DFT results

rev-vdW-DF2 gives the atomic N adsorbate on the Al-terminated RuAl (100) facet (most favorable site, 1.4 N atoms nm⁻²) (remark: this method missed its lab check on pure metals) a N chemisorption energy (gas ref. NH₃ − 3/2 H₂, exothermic negative) of 0.16 eV.

HSE06-D3(BJ)//r²SCAN+rVV10 with a ωB97M-V cluster correction gives the etch step (*Si)(*SiH)2SiH + HCl(g) → (*Si)(*SiH)2SiCl + H2(g) (HCl replacing H) on Si(110), with one H on each top Si atom (1.25 nm² cell) (remark: not checked against measurements; includes a rearrangement after desorption) a desorption energy of the gas-phase product of -0.70 eV.

RPBE + transition-state theory with a kT/h prefactor predicts that a near-interface Si dangling bond with three N back-bonds at Si₃N₄ on both polar faces of GaN (1.0 Å into the amorphous Si3N4 from interface 2, the N face, (000-1), of GaN against Si3N4, total charge 0, reaction: Si-H + HF → Si-F + H2) (remark: one path at one site in one model; not checked against measurements) has a log10(k_f/s⁻¹) with zero-point energy correction at 125 °C of -9.8, a log10(k_f/s⁻¹) with zero-point energy correction at 400 °C of -0.3, a log10 of the reverse-reaction rate per second with zero-point vibrational energy correction, 125 °C of -5.9 and a log10 of the reverse-reaction rate per second with zero-point vibrational energy correction, 400 °C of 2.0.

PBE0-D3(BJ)/SMD//B3LYP-D4 with no outer waters predicts that the aqueous conversion of [Co(CH2N5)(OH)(H2O)3] (trigonal bipyramidal, quartet, ligand bound by 1 ring N) to [Co(CH2N5)(OH)(H2O)4] (octahedral, quartet, ligand bound by 1 ring N) (balanced by liquid water; ligand, in any protonation state: 5-aminotetrazolate) (remark: not checked against measurements) has a standard Gibbs energy change at 25 °C of 10.9 kJ/mol.

a collision-limit estimate on r²SCAN-D4//PBE0-D3(BJ) gives the gas-phase reaction NbCl5(NH3) → NbCl5 + NH3 (remark: not checked against measurements) a log10 of the upper limit to the high-pressure-limit rate constant (s⁻¹) at 200 °C of 4.7, a log10 of the upper limit to the high-pressure-limit rate constant (s⁻¹) at 300 °C of 6.6 and a log10 of the upper limit to the high-pressure-limit rate constant (s⁻¹) at 400 °C of 8.0.

r²SCAN+rVV10 gives the band of the symmetric In-C stretch of CH3 bonded to In (one mode per cell) at the reacting site after the step O-H* + InMe3 → O-InMe2* + CH4 on Q³ α-cristobalite SiO₂(101) surface (4.9 SiOH nm⁻²) (cell area 1.6 nm²) (remark: such values missed their lab check in r2SCAN+rVV10; the product may have lower forms) a harmonic wavenumber of 484 cm⁻¹ and a harmonic frequency of the deuterated isotopologue (D replacing H) of 440 cm⁻¹.

ωB97M-V//ωB97X-D3(BJ) gives F⁻ formation from gas-phase SiFBr₃⁻ by neutral loss of SiBr₃ (remark: not checked against measurements) a dissociation energy at 0 K of 4.16 eV.

ωB97M(2)//PBE0-D3(BJ) predicts that the gas-phase reaction MoCp2H2 + NH3 → MoCp2H(NH2) + H2 (remark: not checked against measurements; the barrier from the reactants' complex may be much higher) has a single-step enthalpy barrier at 298 K from separated reactants of 277.2 kJ/mol.

harmonic transition-state theory on rev-vdW-DF2 gives the reaction Ir(EtCp)(chd)* + O* → Ir(chd)* + cyclo[C(CH2CH3)(O)CHCHCHCH]* on Ir(111) (chd: 1,3-cyclohexadiene) (remark: this method missed its lab check on barriers; the path may rise further; only an estimate, as no saddle converged) a common logarithm of the rate constant of the forward reaction in s⁻¹ per site, at 200 °C and unit coverages of 2.9, a common logarithm of the rate constant of the forward reaction in s⁻¹ per site, at 300 °C and unit coverages of 4.7, a common logarithm of the rate constant of the forward reaction in s⁻¹ per site, at 400 °C and unit coverages of 5.9 and a log10 of the reverse rate constant in s⁻¹ at 300 °C, per site at unit coverages of -16.6.

ωB97M-V//r²SCAN+rVV10 gives N₂O adsorbate on an unpassivated Si₀.₅Ge₀.₅(100) substrate, p(2×2) buckled-dimer reconstruction (molecular adsorbate, areal density 0.82 nm⁻²) (remark: the same calculation in r2SCAN+rVV10 missed its lab check; one random arrangement of the alloy; at best metastable, as a reacted form is lower in r2SCAN+rVV10) an adsorption energy (negative if bound) of -0.22 eV.

r2SCAN gives V_Pt–V_Si complex in tetragonal Pt₂Si (diplatinum silicide) (I4/mmm, #139) (remark: this method missed its lab check on diffusion in compounds) an effective defect formation energy in the stoichiometric compound at 300 °C of 2.31 eV.

r2SCAN gives an O atom (of a hydroxyl; neighbours Zn at 1.93 Å (which has 4 O), Ga at 1.99 Å (5 O); H at 0.991 Å; 0.99 Å from the defect) at interstitial H (charge -1; as a hydroxyl; nearest metals Zn at 2.3 Å, Zn at 2.3 Å, Ga at 2.5 Å, Ga at 2.8 Å and In at 3.0 Å) in amorphous In-Ga-Zn-O (In:Ga:Zn = 1:1:2) (remark: such values missed their lab check; a learned potential made the glass; metals trap two of the electrons, and in HSE06 such forms are almost never as stable as charge +1) a ¹⁷O QCC (C_Q) of -4.37 MHz and a quadrupole asymmetry parameter η of 0.59.

r2SCAN predicts that an H atom (neighbours Zn at 1.74 Å (which has 4 O), Zn at 1.95 Å (4 O); nearest O at 2.37 and 2.44 Å) with the most spin in its sphere at interstitial H (charge 0; as H on metal; nearest metals Zn at 1.7 Å, Zn at 2.0 Å, In at 3.1 Å, Ga at 3.1 Å and Zn at 3.3 Å) in amorphous In-Ga-Zn-O (In:Ga:Zn = 2:1:2) (remark: a learned potential made the glass; the structure isn't a minimum in HSE06; this form is never the stable one in HSE06) has an A_iso(¹H) of 738 MHz, a principal value of A(¹H) with the smallest magnitude of 737 MHz, a principal hyperfine parameter A_ii of ¹H (second largest in magnitude) of 737 MHz and a principal value of A(¹H) with the largest magnitude of 740 MHz.

r2SCAN predicts that wurtzite AlN with Sr on 4.17% of the cation sites and Ge on 4.17% of the cation sites (stress-free, one quasi-random Al44Sr2Ge2N48 cell) (remark: the same calculation in HSE06 missed its lab check) has a calculated bandgap energy (counting any defect levels) of 3.65 eV.

LAK on r²SCAN geometries gives a Zn atom (bonded to 4 O at 1.89 to 2.05 Å) in amorphous In-Zn oxide (In:Zn = 1:5) (defect-free, quenched sample 2) (remark: such values missed their lab check; a learned potential made the glass) a ⁶⁷Zn quadrupole coupling constant (C_Q) of -27.8 MHz.

r2SCAN gives the 180° domain wall on the (112̄0) plane in wurtzite GaN (armchair-type inversion domain boundary, (0001) biaxial strain -4%) (remark: not checked against measurements) a domain wall energy per unit area of 472 mJ/m², a DW migration barrier (whole wall, one step) of 439.3 mJ/m² and a ΔP between the adjacent domains of 302.3 μC/cm2.

LAK on r²SCAN geometries gives an O atom (bonded to 1 In, 1 Ga and 2 Zn at 1.86 to 2.31 Å) in amorphous InGaZnO4 (cooled at 270 K/ps) (defect-free, quenched sample 8) (remark: such values missed their lab check; a learned potential made the glass) a ¹⁷O QCC (C_Q) of -2.95 MHz.

scalar-relativistic ωB97M-V predicts that a neutral Zn atom interacting with a neutral In atom in vacuum (head-on approach along the lowest potential curve found, at the stated c.m. energy) (remark: not checked against measurements) has a minimum approach distance at an energy of 1000 eV of 0.628 Å and a minimum approach distance at an energy of 3000 eV of 0.4536 Å.

r²SCAN-D4/SMD//B3LYP-D4 with no outer waters predicts that [In(C₆H₄O₂)(H₂O)₄]⁺(aq) + C₆H₄O₂²⁻(aq) ⇌ [In(C₆H₄O₂)₂(H₂O)₂]⁻(aq) + 2 H₂O (ligand, in any protonation state: catecholate) (remark: the same calculation in ωB97M-V/SMD missed its lab check; the method's mean absolute error on like measurements is 8.8 log units) has a binding constant expressed as log10 K at 25 °C of 29.5.

transition-state theory on rev-vdW-DF2//r²SCAN+rVV10 gives TiCl4 adsorbed on a full inhibitor layer of acetylacetone (enol) (bound by Hacac + NH2* → C5H7O2* + NH3; 3.4 per nm²), less one molecule per cell, on amorphous Si₃N₄ film surface with NH₂ and NH site densities of 4.3 and 4.3 nm⁻², respectively (1.16 nm² supercell, gas pressure 10 Pa) (remark: not checked against measurements; one patch of a glass that a learned potential made; the slab has a lower form; with estimated vibrations) a log10 of the equilibrium fractional coverage by the intact molecule at 250 °C, ignoring reactions of -5.3.

r2SCAN predicts that ZrO₂:Yb (Pca2₁, 6.25% cation-site substitution, 1.56% of O sites vacant for charge balance) (stress-free, Zr₃₀Yb₂O₆₃ SQS supercell, one configuration) has an average low-frequency dielectric constant at constant strain of 25.8, a long-axis (a) static dielectric constant, strain-clamped of 21.5, a b-axis static k value at fixed strain of 27.2 and a static dielectric constant along the polar c axis at fixed strain of 28.5.

HSE06 on r²SCAN geometries gives a Ga atom (with a share of the trapped electrons; neighbours O at 1.86, 1.92 and 1.94 Å; nearest metal Ga at 2.41 Å; 2.48 Å from the defect) at interstitial H (charge -1; as a hydroxyl; nearest metals Ga at 2.5 Å, Ga at 2.6 Å, Ga at 2.6 Å, Ga at 2.7 Å and Ga at 3.0 Å) in Ga₂O₃ with an amorphous structure (remark: such values missed their lab check; a learned potential made the glass; metals trap two of the electrons, and in HSE06 such forms are almost never as stable as charge +1; the sign means little, as η is near 1) a ⁷¹Ga NMR quadrupolar coupling parameter C_Q of 29.9 MHz and a quadrupole asymmetry parameter η of 0.90.

r2SCAN predicts that β-Ga₂O₃ (space group C2/m) doped with 3.2×10²¹ cm⁻³ Ta (8.33% substitution on the Ga sublattice) (uncharged dopants in a regular array, each next to 6 oxygen atoms, r2SCAN lattice as before doping, SOC ignored) (remark: not checked against measurements; dopant states pin the Fermi level, so the carrier count is an estimate) has an electron Fermi energy (E_F − E_c) from the unperturbed host band structure at the same carrier concentration of 1.568 eV and an electronic density of states at E_F from the undoped band structure, rigidly filled with the same number of conduction electrons of 2.8e+21 per eV per cm³.

PBEsol on r²SCAN geometries gives Ta diffusion via vacancies in cubic Ta (elemental tantalum) (Im3̄m, #229) (host-atom diffusion) (remark: not checked against measurements) a migration barrier in all three dimensions of 0.80 eV.

harmonic transition-state theory on r²SCAN+rVV10//rev-vdW-DF2 gives HCOO* → CO₂* + H* on Co(0001) (remark: the same calculation in rev-vdW-DF2 missed its lab check on barriers) a log10 k_f(200 °C) in s⁻¹ of 4.9, a log10 k_f(300 °C) in s⁻¹ of 6.3, a log10 k_f(400 °C) in s⁻¹ of 7.3 and a log10 of the reverse rate constant in s⁻¹ at 300 °C, per site at unit coverages of 5.9.

RPBE + harmonic transition-state theory on rescaled r²SCAN geometries and vibrations gives interstitial Cl (Clᵢ) diffusion in cubic NiAl (nickel monoaluminide) (Pm3̄m, #221) (Cl₂ atmosphere at 1 bar, treated as a dilute solid solution with no compound precipitation) (remark: not checked against measurements; the small cell strains the interstitial, raising its energy; the small cell strains the saddle, raising its energy) a log₁₀ of the permeability Φ (atoms m⁻¹ s⁻¹) at 100 °C of -60.2, a log₁₀ of the permeability Φ (atoms m⁻¹ s⁻¹) at 400 °C of -25.4 and a log₁₀ of the permeability Φ (atoms m⁻¹ s⁻¹) at 800 °C of -9.3.

scalar-relativistic ωB97M-V predicts that an isolated pair of neutral As and Ag atoms (lowest electronic state found, relative to the separate atoms) (remark: not checked against measurements; the basis may hold a barely bound electron too tightly) has an E_int at R = 0.35 Å of 6383.3 eV.

ωB97M-V//ωB97X-D3(BJ) predicts that the gas-phase dissociative electron attachment e⁻ + InMe2Ph → InMe2 + Ph⁻ (remark: not checked against measurements) has a thermochemical threshold at 0 K of 2.10 eV.

RPBE on rescaled r²SCAN geometries gives a self-supporting film (orientation (010), thickness 0.72 nm) of orthorhombic PtSi (platinum monosilicide) (Pnma, #62) (4-layer slab at 300 K, current in the [100] direction) (remark: not checked against measurements) a ballistic conductance per unit width of 4.67 G₀/nm, a ballistic conductance per unit cross-sectional area of 0.496 ×10¹⁵ S/m², a bulk-normalized ballistic conductance per area of 1.14 and a σ/σ_bulk (same constant τ) of 0.663.

ωB97M-V/SMD//B3LYP-D4 gives the aqueous cleavage of the Y-O bond of Y(OH)2(H2O)-OY(OH)2(H2O) (a cluster model of Y2O3) by HF with H3O⁺ (3 further explicit waters, etchant at 1 mol/L, its parts already together, a path on which the metal first binds the new group) (remark: this method missed its lab check; includes the metal's uptake of water; the metal may hold too few waters; forms with a further bridge, which can be much lower, were left out) a free energy of the pre-reaction complex with respect to the isolated reactants at 25 °C of -185.3 kJ/mol, a G_rel of the 1st TS (forming Y–F bond, 25 °C, zero at separated reactants) of -166.5 kJ/mol, a Gibbs free energy at 25 °C of intermediate Int1 (after the metal binds a new ligand other than water, before bond cleavage) referenced to the infinitely separated reactants of -195.0 kJ/mol, a ΔG‡ of TS2 (2 H transfers) measured from the separated reactants at 25 °C of -164.6 kJ/mol, a ΔG(separated reactants → Int2) at 25 °C, with the bond still intact and a new ligand other than water on the metal of -168.0 kJ/mol and a relative Gibbs energy of the post-reaction complex (25 °C, separated reactants as zero) of -156.0 kJ/mol.

ωB97M(2)//PBE0-D3(BJ) gives gaseous Co(OAc)3 an energy of the quintet relative to the singlet of 133.5 kJ/mol and an energy of the triplet relative to the singlet of 98.5 kJ/mol.

PBEsol gives a (110) superlattice of rutile TiO2 and GeO2 (2 and 2 cation planes in turn, stress-free, space group Pmma, the ideal rutile cell's axes a ≤ b, single domain at 0 K and fixed strain) (remark: the same calculation in r2SCAN+rVV10 missed its lab check; the soft mode is very sensitive to the pseudopotentials; undoped rutile TiO2 comes out much too soft) an average static permittivity ⟨ε_s⟩ of 187, a static dielectric constant perpendicular to the layers of 30.0, an ε_a(0) of 43.3, a static dielectric tensor component ε_bb of 43.3 and a static permittivity parallel to the c axis of 474.